Calculated properties

| crystal | space group | case | functional | calculated smallest direct gap [eV] | experimental value |
|---|---|---|---|---|---|
| tetragonal ZnAl₂Se₄ | I4̄2m | (101) surface, 14.6 Å thick film | BLYP | 2.118 | bulk ZnAl2Se4 (I-4): band gap 3.68 eV (single crystal, 10 K, direct, from A exciton series limit, E\|\|c, excitonic reflection spectra) |
| monoclinic SrCuTaS₄ | P2₁/m | (100) surface, 11.1 Å thick film | HSE06 | 0.495 | - |
| tetragonal AcZnPO | P4/nmm | (100) surface, 18.3 Å thick film | HSE06 | 1.642 | - |
| Pb2CdSe2Te | Immm | (010) surface, 12.1 Å film | HSE06 | 0.776 | - |